Computed values

## model native oxide of Mo: a-MoO$_3$, 4.1 OH nm⁻², butanethiol adsorbed, supercell area of 1.46 nm²
transition-state theory on rev-vdW-DF2//r²SCAN+rVV10 results
remark: not checked against measurements; one patch of a glass that a learned potential made
Arrhenius parameter E$_a$ of molecular desorption at 250 °C: 0.70 eV
150 °C rate constant for desorption as the intact molecule, as log10(k/s⁻¹): 9.3
250 °C rate constant for desorption as the intact molecule, as log10(k/s⁻¹): 10.9
350 °C rate constant for desorption as the intact molecule, as log10(k/s⁻¹): 12.0
450 °C rate constant for desorption as the intact molecule, as log10(k/s⁻¹): 12.8

## AlN(0001) with 3/4 ML NH$_2$ and 1/4 ML NH$_3$ on the top-layer Al atoms, bis(cyclopentadienyl)dimethylhafnium adsorbed, supercell area of 1.00 nm²
transition-state theory on ωB97M-V//r²SCAN+rVV10 results
remark: not checked against measurements; the polar slab has an unscreened field
Arrhenius parameter E$_a$ of molecular desorption at 250 °C: 0.69 eV
150 °C rate constant for desorption as the intact molecule, as log10(k/s⁻¹): 9.0
250 °C rate constant for desorption as the intact molecule, as log10(k/s⁻¹): 10.6
350 °C rate constant for desorption as the intact molecule, as log10(k/s⁻¹): 11.6
450 °C rate constant for desorption as the intact molecule, as log10(k/s⁻¹): 12.4

## amorphous HfO2 with 6.7 OH per nm², HfCl4 adsorbed on a full inhibitor layer of butylamine (bound by BuNH2 + OH* → C4H10N* + H2O; 4.2 per nm²), less one molecule per cell,, 1.19 nm² cell
transition-state theory on r²SCAN+rVV10 results
remark: not checked against measurements; one patch of a glass that a learned potential made; with estimated vibrations
Arrhenius parameter E$_a$ of molecular desorption at 250 °C: 1.98 eV
log10 of the frequency factor for molecular desorption in s⁻¹ at 250 °C: 17.2
150 °C rate constant for desorption as the intact molecule, as log10(k/s⁻¹): -6.5
250 °C rate constant for desorption as the intact molecule, as log10(k/s⁻¹): -1.9
350 °C rate constant for desorption as the intact molecule, as log10(k/s⁻¹): 1.1

## amorphous Al2O3 with 7.2 OH per nm², (dimethylamino)trimethylsilane adsorbed, 1.11 nm² cell
transition-state theory on r²SCAN+rVV10 results
remark: not checked against measurements; one patch of a glass that a learned potential made; the slab has a lower form
Arrhenius parameter E$_a$ of molecular desorption at 250 °C: 1.03 eV
log10 of the frequency factor for molecular desorption in s⁻¹ at 250 °C: 20.1
150 °C rate constant for desorption as the intact molecule, as log10(k/s⁻¹): 7.9
250 °C rate constant for desorption as the intact molecule, as log10(k/s⁻¹): 10.2
350 °C rate constant for desorption as the intact molecule, as log10(k/s⁻¹): 11.8
450 °C rate constant for desorption as the intact molecule, as log10(k/s⁻¹): 12.9

## amorphous InGaZnO$_4$ film surface with an areal OH density of 6.9/nm², HfCl4 adsorbed, supercell area of 1.16 nm²
transition-state theory on HSE06-D3(BJ)//r²SCAN+rVV10 results
remark: not checked against measurements; includes a rearrangement of the surface; one patch of a glass that a learned potential made; the adsorbed molecule has a nearly broken bond; the slab has a lower form
Arrhenius parameter E$_a$ of molecular desorption at 250 °C: 3.33 eV
150 °C rate constant for desorption as the intact molecule, as log10(k/s⁻¹): -21.0
250 °C rate constant for desorption as the intact molecule, as log10(k/s⁻¹): -13.4
350 °C rate constant for desorption as the intact molecule, as log10(k/s⁻¹): -8.3
450 °C rate constant for desorption as the intact molecule, as log10(k/s⁻¹): -4.6

## dried amorphous SiO2, with strained, exposed Si and 1.4 free OH per nm², HfCl4 adsorbed on a full inhibitor layer of butanethiol (bound by BuSH → C4H9S* + H*; 0.7 per nm²), 1.45 nm² cell
transition-state theory on ωB97M-V//r²SCAN+rVV10 results
remark: not checked against measurements; one patch of a glass that a learned potential made; the slab has a lower form; with estimated vibrations
Arrhenius parameter E$_a$ of molecular desorption at 250 °C: 1.18 eV
150 °C rate constant for desorption as the intact molecule, as log10(k/s⁻¹): 3.7
250 °C rate constant for desorption as the intact molecule, as log10(k/s⁻¹): 6.4
350 °C rate constant for desorption as the intact molecule, as log10(k/s⁻¹): 8.2

## amorphous TiO$_2$ film surface with an areal OH density of 4.1/nm², HfCl4 adsorbed on a full inhibitor layer of (dimethylamino)trimethylsilane (bound by SiMe3(NMe2) + H* → SiC3H9* + C2H7N; 3.4 per nm²), less one molecule per cell,, supercell area of 1.46 nm²
transition-state theory on rev-vdW-DF2//r²SCAN+rVV10 results
remark: not checked against measurements; one patch of a glass that a learned potential made; with estimated vibrations
Arrhenius parameter E$_a$ of molecular desorption at 250 °C: 1.34 eV
150 °C rate constant for desorption as the intact molecule, as log10(k/s⁻¹): 2.5
250 °C rate constant for desorption as the intact molecule, as log10(k/s⁻¹): 5.6
350 °C rate constant for desorption as the intact molecule, as log10(k/s⁻¹): 7.6

## a-Si$_3$N$_4$ slab terminated by NH$_2$ (4.3 nm⁻²) and NH (4.3 nm⁻²), MoOF4 adsorbed, supercell area of 1.16 nm²
transition-state theory on rev-vdW-DF2//r²SCAN+rVV10 results
remark: not checked against measurements; an electron probably moves on adsorption; one patch of a glass that a learned potential made; the slab has a lower form
Arrhenius parameter E$_a$ of molecular desorption at 250 °C: 1.22 eV
150 °C rate constant for desorption as the intact molecule, as log10(k/s⁻¹): 2.5
250 °C rate constant for desorption as the intact molecule, as log10(k/s⁻¹): 5.3
350 °C rate constant for desorption as the intact molecule, as log10(k/s⁻¹): 7.2
450 °C rate constant for desorption as the intact molecule, as log10(k/s⁻¹): 8.5

## clean TiN(100), MoO2Cl2 adsorbed on a full inhibitor layer of butylphosphonic acid (bound by BuPO3H2 → PC4H10O3* + ½ H2; 5.6 per nm²), less one molecule per cell,, supercell area of 1.78 nm²
transition-state theory on r²SCAN+rVV10 results
remark: not checked against measurements; the adsorbed precursor is ionized, so this holds only at about one per cell; with estimated vibrations
Arrhenius parameter E$_a$ of molecular desorption at 400 °C: 0.65 eV
log10 of the frequency factor for molecular desorption in s⁻¹ at 400 °C: 16.4
250 °C rate constant for desorption as the intact molecule, as log10(k/s⁻¹): 10.1
400 °C rate constant for desorption as the intact molecule, as log10(k/s⁻¹): 11.6
550 °C rate constant for desorption as the intact molecule, as log10(k/s⁻¹): 12.4

## bare W(110), bis(acetylacetonato)dicarbonylruthenium adsorbed, 1.48 nm² cell
transition-state theory on optB88-vdW//r²SCAN+rVV10 results
remark: not checked against measurements; crowded by its periodic images; the adsorbed molecule has a nearly broken bond
Arrhenius parameter E$_a$ of molecular desorption at 250 °C: 4.94 eV
150 °C rate constant for desorption as the intact molecule, as log10(k/s⁻¹): -36.2
250 °C rate constant for desorption as the intact molecule, as log10(k/s⁻¹): -24.9
350 °C rate constant for desorption as the intact molecule, as log10(k/s⁻¹): -17.3
450 °C rate constant for desorption as the intact molecule, as log10(k/s⁻¹): -11.8

## Cu$_2$O(100) surface bearing 5.6 bridging OH groups per nm², representing the native oxide of copper, tricarbonyl(trimethylenemethane)ruthenium adsorbed on a full inhibitor layer of acetylacetone (enol) (bound by Hacac + OH* → C5H7O2* + H2O; 2.8 per nm²), less one molecule per cell,, supercell area of 1.43 nm²
transition-state theory on HSE06-D3(BJ)//r²SCAN+rVV10 results
remark: not checked against measurements; with estimated vibrations
Arrhenius parameter E$_a$ of molecular desorption at 250 °C: 0.59 eV
150 °C rate constant for desorption as the intact molecule, as log10(k/s⁻¹): 10.5
250 °C rate constant for desorption as the intact molecule, as log10(k/s⁻¹): 11.8
350 °C rate constant for desorption as the intact molecule, as log10(k/s⁻¹): 12.7

## bare Cu(111), isopropoxodimethylaluminium adsorbed, 0.88 nm² cell
transition-state theory on r²SCAN+rVV10 results
Arrhenius parameter E$_a$ of molecular desorption at 250 °C: 1.51 eV
log10 of the frequency factor for molecular desorption in s⁻¹ at 250 °C: 18.3
150 °C rate constant for desorption as the intact molecule, as log10(k/s⁻¹): 0.4
250 °C rate constant for desorption as the intact molecule, as log10(k/s⁻¹): 3.8
350 °C rate constant for desorption as the intact molecule, as log10(k/s⁻¹): 6.1
450 °C rate constant for desorption as the intact molecule, as log10(k/s⁻¹): 7.8

## pristine Ru(0001), (benzene)(1,3-cyclohexadiene)ruthenium adsorbed on a full inhibitor layer of (dimethylamino)trimethylsilane (bound by SiMe3(NMe2) → SiC5H14N* + ½ H2; 1.9 per nm²), supercell area of 1.57 nm²
transition-state theory on r²SCAN+rVV10 results
remark: not checked against measurements; with estimated vibrations
Arrhenius parameter E$_a$ of molecular desorption at 250 °C: 0.52 eV
log10 of the frequency factor for molecular desorption in s⁻¹ at 250 °C: 17.9
150 °C rate constant for desorption as the intact molecule, as log10(k/s⁻¹): 11.7
250 °C rate constant for desorption as the intact molecule, as log10(k/s⁻¹): 12.9

## bare NiSi(010) slab cut from the Pnma cell with b as its shortest edge, MoCl5 adsorbed on a full inhibitor layer of aniline (bound by aniline → C6H6N* + H*; 2.7 per nm²), less one molecule per cell,, supercell area of 1.13 nm²
transition-state theory on r²SCAN+rVV10 results
remark: not checked against measurements; the slab has a lower form; with estimated vibrations
Arrhenius parameter E$_a$ of molecular desorption at 400 °C: 3.32 eV
log10 of the frequency factor for molecular desorption in s⁻¹ at 400 °C: 17.5
250 °C rate constant for desorption as the intact molecule, as log10(k/s⁻¹): -14.5
400 °C rate constant for desorption as the intact molecule, as log10(k/s⁻¹): -7.3
550 °C rate constant for desorption as the intact molecule, as log10(k/s⁻¹): -2.8

## pristine Mo(110), MoO2Cl2 adsorbed on a full inhibitor layer of phenol (bound by phenol → C6H5O* + ½ H2; 2.6 per nm²), less one molecule per cell,, supercell area of 1.54 nm²
transition-state theory on rev-vdW-DF2//r²SCAN+rVV10 results
remark: not checked against measurements; with estimated vibrations
Arrhenius parameter E$_a$ of molecular desorption at 400 °C: 4.54 eV
250 °C rate constant for desorption as the intact molecule, as log10(k/s⁻¹): -25.6
400 °C rate constant for desorption as the intact molecule, as log10(k/s⁻¹): -15.8
550 °C rate constant for desorption as the intact molecule, as log10(k/s⁻¹): -9.7

## hydroxylated m-ZrO$_2$($\bar{1}$11) with 4.5 bridging OH/nm², MoO2Cl2 adsorbed on a full inhibitor layer of acetylacetone (enol) (bound by Hacac + OH* → C5H7O2* + H2O; 3.0 per nm²), less one molecule per cell,, supercell area of 1.33 nm²
transition-state theory on rev-vdW-DF2//r²SCAN+rVV10 results
remark: not checked against measurements; the reference layer relaxed to a lower form; with estimated vibrations
Arrhenius parameter E$_a$ of molecular desorption at 400 °C: 1.01 eV
250 °C rate constant for desorption as the intact molecule, as log10(k/s⁻¹): 8.9
400 °C rate constant for desorption as the intact molecule, as log10(k/s⁻¹): 11.1
550 °C rate constant for desorption as the intact molecule, as log10(k/s⁻¹): 12.5

## bare TiSi$_2$(001) in the C54 phase, HfCl4 adsorbed on a full inhibitor layer of acetic acid (bound by AcOH → C2H3O2* + H*; 3.2 per nm²), less one molecule per cell,, supercell area of 1.57 nm²
transition-state theory on optB88-vdW//r²SCAN+rVV10 results
remark: not checked against measurements; the slab has a lower form; with estimated vibrations
Arrhenius parameter E$_a$ of molecular desorption at 250 °C: 2.20 eV
150 °C rate constant for desorption as the intact molecule, as log10(k/s⁻¹): -8.6
250 °C rate constant for desorption as the intact molecule, as log10(k/s⁻¹): -3.6
350 °C rate constant for desorption as the intact molecule, as log10(k/s⁻¹): -0.2